Simulation summary

ωB97M-V/C-PCM//B3LYP-D4 predicts that the aqueous cleavage of the Si-O bond of Si(OH)-O at a corner of the cube Si8O12, whose other corners bear H (a cluster model of SiO2) by HF with H3O⁺ (3 further explicit waters, etchant at 1 mol/L, its parts already together, associative path) (remark: this method missed its lab check; in ωB97M-V/SMD it lies below a neighboring minimum, so is no barrier from that side) has a ΔG‡(TS2, H transfer) measured from the separated reactants at 25 °C of 53.9 kJ/mol.
DLPNO-CCSD(T)/CBS//B3LYP-D4 plus ωB97M-V/SMD solvation gives the aqueous SiHF$_{2}$-H + HF$_{2}$⁻ reaction (Si-H bond broken) (3 further explicit waters, etchant at 1 mol/L, associative path) (remark: this method missed its lab check; in ωB97M-V/SMD it lies below a neighboring minimum, so is no barrier from that side) a ΔG$_{TS2}$ (Si-F bond forming + H transfer, T = 25 °C, relative to the free reactants) of 31.3 kJ/mol.
ωB97M-V/SMD//B3LYP-D4 predicts that aqueous Ge–N bond scission via acid hydrolysis with H$_{3}$O⁺ in a Ge(OH)$_{3}$-NH$_{2}$ cluster representing the oxidized surface of germanium nitride (3 further explicit waters, etchant at 1 mol/L, associative path) (remark: this method missed its lab check; in ωB97M-V/SMD it lies below a neighboring minimum, so is no barrier from that side) has a ΔG‡(TS2, H transfer) measured from the separated reactants at 25 °C of -12.8 kJ/mol.
LC-ωPBE-D3(BJ)/SMD//B3LYP-D4 predicts that the aqueous cleavage of the Si-O bond of SiF2-O in the ring SiF2O(SiH2O) (a cluster model of strained SiO2) by acid hydrolysis with H3O⁺ (3 further explicit waters, etchant at 1 mol/L, associative path) (remark: this method missed its lab check; in ωB97M-V/SMD it lies below a neighboring minimum, so is no barrier from that side; probably too high, as the hydronium must stay beside the bond) has a G(TS2) − ΣG(isolated reactants) for Si–O bond breaking with 2 H transfers at 25 °C of -6.1 kJ/mol.
ωB97M-V/SMD//B3LYP-D4 gives the aqueous oxidation of the Si-H bond of Si(OH)-H on an edge of a ten-atom cage cut from silicon and capped with H, as on a (100) face (a cluster model of silicon) by HO2⁻ (3 further explicit waters, etchant at 1 mol/L, multistep oxidation) (remark: this method missed its lab check; probably too high, as this functional overestimates saddles with a long O-O bond) a Gibbs energy at 25 °C of the second activated complex (formation of H–O, scission of Si–H and O–O, transfer of hydrogen) taking the separated reactants as zero of 49.0 kJ/mol.
PBE0-D3(BJ)/SMD//B3LYP-D4 gives the wet-etch reaction in which aqueous HF$_{2}$⁻ breaks the Ge-Ge bond of germanium modeled as a Ge(GeH$_{3}$)F$_{2}$-GeH$_{3}$ cluster (3 further explicit waters, etchant at 1 mol/L, associative path) (remark: this method missed its lab check; the vibrations don't confirm a saddle) a Gibbs energy of the second transition state relative to the separated reactants (Ge-F forms, Ge-Ge breaks and H transfer, 25 °C) of 138.9 kJ/mol.
r2SCAN-D4/SMD//B3LYP-D4 predicts that the silicon nitride wet-etch step in which aqueous HF with HCl breaks the Si-N bond of the model cluster Si(NHSiH$_{3}$)$_{2}$(OH)-NHSiH$_{3}$ (3 further explicit waters, etchant at 1 mol/L, its parts already together, associative path) (remark: this method missed its lab check; in ωB97M-V/SMD it lies below a neighboring minimum, so is no barrier from that side) has a ΔG‡(TS2, H transfer) measured from the separated reactants at 25 °C of -20.8 kJ/mol.
PBE0-D3(BJ)/SMD//B3LYP-D4 gives the aqueous cleavage of the Sb-O bond of Sb(OH)2-OSb(OH)2 (a cluster model of the native oxide of a III-V compound of Sb) by HF with H3O⁺ (3 further explicit waters, etchant at 1 mol/L, its parts already together, associative path) (remark: this method missed its lab check; in ωB97M-V/SMD it lies below a neighboring minimum, so is no barrier from that side) a ΔG‡(TS2, H transfer) measured from the separated reactants at 25 °C of -13.8 kJ/mol.
ωB97M-V/C-PCM//B3LYP-D4 predicts that the HF pathway for Si–O cleavage of the SiO_xN_y model cluster Si(NHSiH$_{3}$)(OSiH$_{3}$)(OH)-OSiH$_{3}$ in water (3 further explicit waters, etchant at 1 mol/L, associative path) (remark: this method missed its lab check; in ωB97M-V/SMD it lies below a neighboring minimum, so is no barrier from that side) has a ΔG‡(TS2, H transfer) measured from the separated reactants at 25 °C of 44.2 kJ/mol and a ΔG‡ for Si-O bond cleavage via TS3 measured from the separated reactants at 25 °C of 42.6 kJ/mol.
LC-ωPBE-D3(BJ)/SMD//B3LYP-D4 predicts that the silicon nitride wet-etch step in which water, aided by H$_{3}$PO$_{4}$, cleaves the Si-N bond of the model cluster Si(NH$_{2}$)$_{3}$-NHSiF$_{3}$ in aqueous solution (3 further explicit waters, etchant at 1 mol/L, associative path) (remark: this method missed its lab check; in ωB97M-V/SMD it lies below a neighboring minimum, so is no barrier from that side) has a ΔG‡(TS2, H transfer) measured from the separated reactants at 25 °C of -19.0 kJ/mol, a Gibbs free energy of TS3 (2 H transfers) relative to the separated reactants at 25 °C of -19.9 kJ/mol, a free energy of the H-transfer transition state TS4 relative to the isolated reactants at 25 °C of -12.1 kJ/mol and a relative Gibbs energy of TS5 (H transfer, 25 °C, separated reactants = 0) of -13.4 kJ/mol.
ωB97M-V/SMD//B3LYP-D4 gives Nb–O bond cleavage in NbO(OH)₂-ONbO(OH)₂ (a cluster model of Nb₂O₅) by HF in aqueous solution (extra explicit waters: 3, etchant: 1 M, path: new group binds to the metal first) (remark: this method missed its lab check; no saddle was found, so a constrained structure stands in for it; includes the metal's uptake of water; the metal may hold too few waters; forms with a further bridge, which can be much lower, were left out) a relative free energy of TS2 at 25 °C (Nb-O cleavage, separated reactants taken as zero) of -13.0 kJ/mol.
LC-ωPBE-D3(BJ)/SMD//B3LYP-D4 gives the aqueous GeCl$_{3}$-OGeH$_{3}$ + HF + H$_{3}$O⁺ reaction (Ge–O cleavage, GeO$_{2}$ cluster model) (3 further explicit waters, etchant at 1 mol/L, its parts already together, associative path) (remark: this method missed its lab check; in ωB97M-V/SMD it lies below a neighboring minimum, so is no barrier from that side) a ΔG‡(TS2, H transfer) measured from the separated reactants at 25 °C of 39.9 kJ/mol.
PBE0-D3(BJ)/SMD//B3LYP-D4 gives the aqueous cleavage of the Sn-O bond of Sn(CH3)(OH)2-OSn(OH)2CH3 (a cluster model of a tin-oxo resist) by H2PO4⁻ (3 further explicit waters, etchant at 1 mol/L, a path on which the metal first binds the new group) (remark: this method missed its lab check; in ωB97M-V/SMD it lies below a neighboring minimum, so is no barrier from that side; includes the metal's uptake of water; the metal may hold too few waters; forms with a further bridge, which can be much lower, were left out) a ΔG‡(TS2, H transfer) measured from the separated reactants at 25 °C of -37.0 kJ/mol.
ωB97M-V/SMD//B3LYP-D4 gives aqueous-phase B–O bond scission by HF$_{2}$⁻ in the borosilicate glass model cluster [B(OH)F$_{2}$-OSiH$_{3}$]⁻ (3 further explicit waters, etchant at 1 mol/L, dissociative path) (remark: this method missed its lab check; no saddle was found, so a constrained structure stands in for it; continuum solvation is poor at so high a charge) a ΔG of TS2 vs. separated reactants (B–F formation, 25 °C) of 86.4 kJ/mol.
PBE0-D3(BJ)/SMD//B3LYP-D4 gives the aqueous cleavage of the Si-N bond of Si(NH2)2(OH)-NHSiH3 (a cluster model of silicon nitride) by HF with HCl (3 further explicit waters, etchant at 1 mol/L, its parts already together, associative path) (remark: this method missed its lab check; the vibrations don't confirm a saddle) a ΔG of TS2 vs. separated reactants (Si–O formation, 25 °C) of -74.5 kJ/mol.
r2SCAN-D4/SMD//B3LYP-D4 predicts that the aqueous cleavage of the Ga-As bond of GaCl2(H2O)-AsH2 (a cluster model of GaAs) by OH⁻ (3 further explicit waters, etchant at 1 mol/L, hydrolysis) (remark: this method missed its lab check; in ωB97M-V/SMD it lies below a neighboring minimum, so is no barrier from that side; includes the metal's uptake of water; the metal may hold too few waters) has a ΔG‡(TS2, H transfer) measured from the separated reactants at 25 °C of 6.5 kJ/mol.